a learned potential, harmonic, on a structure that the potential relaxed and DFT didn't gives CsNa5S3 (cesium sodium sulfide) (space group P-3m1) a wavenumber of the lowest-lying q = 0 optical phonon computed with an ML potential (negative for an unstable mode) of 28 cm-1, a maximum phonon frequency at Γ from a machine-learned interatomic potential (no NAC) of 299 cm-1, a phonon ω_min over cell-doubling q (ML potential, < 0 if imaginary) of 16 cm-1, a most negative phonon frequency (MLIP, 0 if no imaginary modes) of 0 cm-1, a MLIP maximum phonon frequency of 302 cm-1 and an average vibrational frequency calculated with a machine-learned force field of 160 cm-1. r2SCAN+rVV10 predicts that 15R-ZnS has a magnetic moment of 0.00 μB/atom. r2SCAN gives CeIrSi2 (space group Cmcm) a maximum magnetic moment on an individual atom of 0.67 μB, a spontaneous magnetization of 0.00 T, an abs(P(E_F)) of 0.0 % and an energetic preference for ferromagnetism over the lowest-lying alternative ordering of -5 meV per magnetic atom. r2SCAN predicts that KCuFe2O4 (potassium copper iron oxide) (space group P2_1) has a magnetic moment of 0.00 μB/atom. PBE gives CrHSeS (space group I4_1md) a D_calc of 3.82 g/cc, an energy relative to competing phases of 32 meV/atom and a cohesive energy E_c of 3.42 eV/atom. PBEsol gives intermetallic Ti6PbBi (space group Pm-3) a D_calc of 8.15 g/cc and a Fermi-level density of states of 1.88 per eV per atom. r2SCAN predicts that K2SiP2 (space group Ibam) has a D_calc of 2.06 g/cc, an energy relative to competing phases of -107 meV/atom and a cohesive energy E_c of 3.24 eV/atom. PBE predicts that NaGe3P3 (space group Pmc2_1) has a magnetic moment of 0.00 μB/atom. r2SCAN+U gives MnHf(BO3)2 (space group R-3) a D_calc of 5.65 g/cc and an energy relative to competing phases of -5 meV/atom. HSE06 predicts that La2PdO2S2 (space group Immm) has a magnetic moment of 0.00 μB/atom. r2SCAN+rVV10 predicts that RbTlPbS2 (rubidium thallium lead sulfide) (space group P2_1/m) has a D_calc of 6.07 g/cc, an energy relative to competing phases of -20 meV/atom and a cohesive energy E_c of 3.31 eV/atom. r2SCAN gives Ag3IrO4 (silver iridium oxide) (space group P-1) a mean atomic volume of 13.7 Å³ per atom.